CrTi2O5 in P-1
functional: Meep, on r²SCAN+U with the gap of HSE06
365 nm extinction ratio as a wire-grid polarizer: 2.2 dB
pass-axis transmittance of the wire grid at 365 nm: 91 %

MgTiIn2 in P4/mmm, gap: HSE06, wavelength: 365, period: 100, width: 30, height: 150
functional: an index that was given by hand
remark: with an index that was given by hand
365 nm extinction ratio as a wire-grid polarizer: 28.5 dB
pass-axis transmittance of the wire grid at 365 nm: 91 %
optical constant n of the film at a wavelength of 365 nm: 0.29
film k at 365 nm: 4.22

B2 TiCo in Pm-3m
functional: Meep, on r²SCAN
365 nm extinction ratio as a wire-grid polarizer: 41.2 dB
pass-axis transmittance of the wire grid at 365 nm: 65 %

Sc5Rh2In4 in Pbam
functional: Meep, on r²SCAN
365 nm extinction ratio as a wire-grid polarizer: 27.1 dB
pass-axis transmittance of the wire grid at 365 nm: 65 %

iron(III) antimonate (FeSbO4) in Cmmm
functional: Meep, on r²SCAN+U with the gap of HSE06
365 nm extinction ratio as a wire-grid polarizer: 0.3 dB
pass-axis transmittance of the wire grid at 365 nm: 96 %

LiSc3O4 in I4/mmm
functional: Meep, on r²SCAN
365 nm extinction ratio as a wire-grid polarizer: -0.1 dB
pass-axis transmittance of the wire grid at 365 nm: 63 %

TaRhSi in Pnma
functional: Meep, on r²SCAN
365 nm extinction ratio as a wire-grid polarizer: 35.5 dB
pass-axis transmittance of the wire grid at 365 nm: 64 %

Sc6AsS5 in C2/m
functional: Meep, on r²SCAN
365 nm extinction ratio as a wire-grid polarizer: 12.0 dB
pass-axis transmittance of the wire grid at 365 nm: 73 %

famatinite Cu3SbS4
functional: Meep, on r²SCAN
365 nm extinction ratio as a wire-grid polarizer: 18.8 dB
pass-axis transmittance of the wire grid at 365 nm: 69 %

PaVO5 in Pbcm
functional: Meep, on r²SCAN+rVV10 with the gap of HSE06
365 nm extinction ratio as a wire-grid polarizer: 3.3 dB
pass-axis transmittance of the wire grid at 365 nm: 91 %

LiV2O5 in Pmn21
functional: Meep, on r²SCAN+U with the gap of HSE06
365 nm extinction ratio as a wire-grid polarizer: 0.4 dB
pass-axis transmittance of the wire grid at 365 nm: 95 %

MnCo in Pm-3m
functional: Meep, on r²SCAN
365 nm extinction ratio as a wire-grid polarizer: 38.3 dB
pass-axis transmittance of the wire grid at 365 nm: 67 %